First-principles data

With r2SCAN-D4//ωB97X-D3(BJ), we obtain for gaseous Co(C2H4) (name: (ethylene)cobalt) (remark: not checked against measurements; the double hybrid and the other functionals disagree; a ground state's spin is unsure) a vertical ionization energy of 6.32 eV.

With rev-vdW-DF2, we obtain for an ordered monolayer of the thiol C4H10S (R-SH → RS* + ½ H2, R = butyl) on (111) face of bare copper (areal density 3.64 nm⁻², 1-molecule supercell) (remark: not checked against measurements) a work function of the uncoated surface of 5.07 eV.

With r2SCAN-D4//ωB97X-D3(BJ), we obtain for the gas-phase dissociative ionization e⁻ + Nb(NtBu)Br3 → NbBr3⁺ + NtBu + 2 e⁻ (remark: not checked against measurements) a thermochemical threshold energy at 0 K of 13.19 eV.

With r2SCAN+rVV10//rev-vdW-DF2, we obtain for CH3CH2CHC_ads → CH3CHCHC_ads + H_ads on silicon-terminated Mo3Si(110) (remark: the same calculation in rev-vdW-DF2 missed its lab check) an activation barrier from the adsorbed reactant of 1.07 eV.

Calculations on interstitial hydrogen close to the interface between Al2O3 and GaN(0001) (in a-Al2O3, 5.1 Å from interface 1 with the Ga face (0001) of GaN, relaxed with 1 O bond(s) at charge +1 and 1 Al bond(s) at charge -1) with TASK (remark: one site in one model; shallow levels aren't counted; includes a wider rearrangement of the stack) yield a stable charge with the Fermi level at the VBM of GaN of 1 e and a stable charge with the Fermi level at the CBM of GaN of -1 e.

Calculations on ZnEt2 adsorbed on fluorinated wurtzite ZnO(10-10), with 11.9 F per nm² (coverage 0.50 per nm², intact) with rev-vdW-DF2//r2SCAN+rVV10 (remark: not checked against measurements; the surface is metastable, as it has a lower form; a bond of the surface opens) yield an adsorption energy (negative if bound) of -0.89 eV.

Calculations on electron-impact ion-pair dissociation of gas-phase [CuF]2 into CuF⁺ and CuF⁻ with CCSD(T)//ωB97X-D3(BJ) (remark: not checked against measurements) yield a thermochemical threshold energy at 0 K of 11.29 eV.

With r2SCAN+rVV10, we obtain for an individual ruthenium atom adsorbed on the (111) surface of iridium under an equibiaxial compressive strain of 3% (remark: not checked against measurements) a hopping diffusion barrier in the easiest direction of 0.174 eV.

Calculations on the dissociation step *CCHCHC(C)CHC → *CCHCHCCHC + *C on the (111) facet of Rh with rev-vdW-DF2 (remark: this method missed its lab check; the saddle has no imaginary mode on a rigid slab; the barrier may be too low, as DFT didn't follow the whole path) yield an activation barrier from the adsorbed reactant of 1.19 eV.

With transition-state theory on HSE06-D3(BJ)//r2SCAN+rVV10, we obtain for the reaction SiH2Cl2(g) → SiHCl2* + H* (dissociative adsorption) at the two atoms of one dimer (bare Si and bare Si) on clean Si(001)-(2×1) surface with one Sn substituted just below the reaction site (surface supercell of 2.36 nm²) (remark: r2SCAN+rVV10 missed its lab check on barriers) a log10 of the rate of crossing the barrier in s⁻¹ (from the gas at 1 Torr, per free site, 400 °C) of 3.3, a log10 of the rate of crossing the barrier in s⁻¹ (from the gas at 1 Torr, per free site, 600 °C) of 2.9, a log10 of the rate of crossing the barrier in s⁻¹ (from the gas at 1 Torr, per free site, 800 °C) of 2.7, a log10 of the rate of crossing the barrier in s⁻¹ (from the gas at 1 Torr, per free site, 1000 °C) of 2.5, a log10 of the rate constant of crossing the barrier in s⁻¹ (from the adsorbed state, 400 °C) of 10.9 and a log10 of the rate constant of crossing the barrier in s⁻¹ (from the adsorbed state, 600 °C) of 11.2.

With CCSD(T)//ωB97X-D3(BJ), we obtain for O atom loss from gaseous MnO2Cl to form MnOCl (remark: not checked against measurements; some of this molecule's thresholds have a large triples correction; a ground state's spin is unsure; spin-contaminated) a bond dissociation energy at 0 K of 4.16 eV.

Calculations on the reaction dmap* + HI* → Hdmap* + I* on Ni(111) (Hdmap: 1-dimethylamino-2-propanol, dmap: 1-dimethylamino-2-propoxide) with optB88-vdW//rev-vdW-DF2 (remark: the same calculation in rev-vdW-DF2 missed its lab check; the path may rise further; only an estimate, as no saddle converged) yield an activation barrier from the separately adsorbed reactants of 0.55 eV.

Calculations on the band of the symmetric N-H stretch of weakly hydrogen-bonded NH2 bonded to Si (5 modes per cell) at the reacting site before the step Mo(CO)6 → Mo(CO)5* + CO on β-Si3N4(0001) surface terminated with 6.0 NH2 and 6.0 NH per nm² (simulation cell of 1.5 nm²) with rev-vdW-DF2 (remark: not checked against measurements) yield an infrared intensity (per cell, field normal to the surface) of 0.2 km/mol.

Calculations on the 180-degree domain wall lying in (010) in ferroelectric Pca21 HfO2 (with the tetragonal pattern reversed and the polar layers in register, which is locally Pbca, strained across the polar axis by 0% along a and -1.5% along b) with GGA-PBEsol (remark: not checked against measurements) yield a wall energy of -48.6 mJ/m², a barrier for the whole wall to move one step (with oxygen crossing the cation plane) of 210.7 mJ/m² and a change in polarization across the wall (with oxygen crossing the cation plane) of 134.6 μC/cm².

Calculations on B interstitial solute at the (101) TB in MnP-type NiSi (one solute per 1.01 nm² of boundary area) with RPBE (remark: not checked against measurements; the fracture surfaces are metastable) yield a Rice-Wang change in the work of separation per solute atom (negative if embrittling) (solute at its most stable site on either fracture surface) of -0.09 eV.

Calculations on a freestanding Hf0.5Zr0.5O2 membrane with (100) faces and 4 cation layers, derived from the antipolar orthorhombic Pbca polymorph (clean slab, Hf and Zr on alternating planes, indexed to a 10.0 × 5.2 × 5.1 Å bulk cell) with r2SCAN+rVV10 (remark: not checked against measurements; the k-mesh can miss a band edge) yield an ionisation energy (mean of both faces) of 7.42 eV, an electron affinity (mean of both faces) of 3.23 eV and a calculated band gap (counting any surface states) of 4.18 eV.

With HISS, we obtain for aluminum replacing silicon (AlSi) in 4H-SiC (P63mc) (Si_h site, net magnetic moment 1 μB when the charge is 0 and 0 μB when it is -1) (remark: this method missed its lab check) a transition level above valence band (0/-1) of 0.25 eV and a transition level below conduction band (0/-1) of 3.43 eV. When SiC (4H, P63mc) is measured, the defect level above the valence band is 0.24 eV (for Al, acceptor, activation energy, approximate) and the defect level above the valence band is 191 meV (for Al, acceptor, photoluminescence).

Calculations on a Zn atom (bonded to 5 O; 2.42 Å from the defect) at interstitial H (charge +1; as a hydroxyl; nearest metals Zn at 2.4 Å, Zn at 2.4 Å, Zn at 2.6 Å, Zn at 2.7 Å and Zn at 2.7 Å) in amorphous InZnO_x (In/Zn = 1/5) with LAK on r2SCAN geometries (remark: such values missed their lab check; a learned potential made the glass) yield a quadrupole coupling C_Q of ⁶⁷Zn of -12.8 MHz.

Calculations on a Zn atom (neighbours O at 2.04, 2.09, 2.11, 2.12 and 2.17 Å; H at 1.75 Å; nearest metal In at 3.00 Å; 1.75 Å from the defect) at interstitial H (charge 0; as H on metal; nearest metals Zn at 1.7 Å, Zn at 2.3 Å, In at 2.7 Å, Ga at 2.7 Å and Zn at 3.0 Å) in amorphous In-Ga-Zn oxide (In:Ga:Zn = 1:1:2) with r²SCAN (remark: a learned potential made the glass; this form is never the stable one in HSE06) yield a net s spin on the atom (in its PAW sphere) of -0.007 electrons, a net p spin on the atom (in its PAW sphere) of 0.009 electrons and a net d spin on the atom (in its PAW sphere) of 0.062 electrons.

With r²SCAN, we obtain for an O atom (bonded to 2 In and 1 Ga; 2.38 Å from the defect) at interstitial H (charge -1; as H on metal; nearest metals In at 1.8 Å, In at 2.0 Å, Ga at 2.8 Å, In at 3.0 Å and In at 3.6 Å) in amorphous InGaO_x (In/Ga = 1/2) (remark: not checked against measurements; a learned potential made the glass; usually not the lowest form at this charge; includes a lasting rearrangement of the glass; without the cell's charged background, about 0.2 eV higher per unit of positive charge; with the core hole its sign may differ) an initial-state O 1s binding-energy shift (relative to its element's mean in the defect-free film) of -0.10 eV and an initial-state O 1s binding-energy shift (relative to the same atom without the defect) of -0.08 eV.

Calculations on the reaction O(g) → O(surface) on O-covered Pt(111) at a coverage of 1.2 O atoms/nm², starting from the clean surface (cell area 0.80 nm²) with RPBE//r2SCAN+rVV10 (remark: r2SCAN+rVV10 missed its lab check; r2SCAN+rVV10's magnetism here may be an artefact) yield a mean reaction energy (from zero up to this coverage) of -3.70 eV.

Calculations on an O vacancy in a stack of amorphous Al2O3 between TaN(001) electrodes (1.9 Å from the electrode's outer plane at interface 1, at a site bonded to 2 Al + 1 Ta, 8.0×10¹³ per cm²) with LAK (remark: one site in one model; unstable Bader basins) yield a number of Bader electrons that the electrode gains from the defect of 0.70.

Calculations on the aqueous cleavage of the Si-O bond of Si(OSiH3)F2-OSiH3 (a cluster model of SiO2) by HF (4 further explicit waters, etchant at 1 mol/L, an alternative to the lowest path found, associative path) with ωB97M-V/C-PCM//B3LYP-D4 (remark: this method missed its lab check) yield a Gibbs energy barrier at 25 °C (largest rise from the reactants or any minimum reached first) of 53.2 kJ/mol.

With r²SCAN, we obtain for Ge (Fd-3m) (under uniaxial tension along [221], all other stress components relaxed) a stiffness of the softest long-wavelength acoustic wave (at 17.5% tensile strain) of 6.2 GPa.